DFT results

barium thioaluminate (BaAl2S4) in I422 / HSEsol+SOC (remark: doubtful) / directionally averaged hole effective mass (harmonic mean) 0.859 m0
CaNiRuGe2(100) slab in I-4m2, film thickness 4.0 Å / vdW-DF-C09 / E_vac − EF 4.09 eV
VCrRuGa in F-43m / SCAN+rVV10 (remark: doubtful) / D(E) averaged from about 0.2 eV below to about 0.2 eV above EF 0.518 states/eV per atom / average vF 2.983 10⁵ m/s / spin polarization near the Fermi level -92.67 % / max. atomic spin moment ms 2.707 μB
TaPt2SSe5 in P3m1, neutral V_{Se} (site 5 of 5), 36 atoms per supercell, pure elements as reference / mBEEF (remark: doubtful: it includes the strain energy of another functional's geometry) / E_f 1.64 eV
Fr5Br2I3 in C2/m / r2SCAN+D3(BJ)-ATM / V/N 56.7 Å³/atom
Ba2Au5Ga(100) slab in I4mm, film thickness 9.8 Å / HSE06 / E_vac − EF 3.70 eV
lithium antimonate (LiSbO3) in R-3c, (11-20) face, film thickness 5.2 Å / HSE06 / mean NN distance 1.918 Å / separation of the film's two opposite outermost atomic planes 4.576 Å / shortest interatomic distance 1.837 Å
V5B2Ge in Fmmm / PBEsol (remark: doubtful: it relaxed to a cell whose proportions differ from the given one's by over 8%) / D(E) averaged from about 0.4 eV below to about 0.4 eV above EF 0.473 states/eV per atom
HfPd6Zn5(010) slab in Cmmm, film thickness 12.0 Å / rev-vdW-DF2 (remark: doubtful) / D(E) averaged from about 0.2 eV below to about 0.2 eV above EF 0.559 states/eV per atom
LaY2ScP4 in P2/m, Si_{P} (next to 1 La, 2 Sc and 3 Y), substituted fraction x = 1/16 / PBEsol / ΔE_sub 2.40 eV
GaAl7N8 in Amm2, neutral Ga_{Al} (site 5 of 5), 64 atoms per supercell, pure elements as reference / PET-OMat-S (machine-learned potential) / E_f 2.36 eV
Co5Cu3Al2 in Pm / vdW-DF / calculated band-gap energy 0.00 eV